Simulation summary

Ba4SO3 [Pm-3m] by DFT-PBE (remark: doubtful: it includes the strain energy of another functional's geometry) → energy of mixing from BaS and BaO in the Fm-3m structure 171.9 meV/atom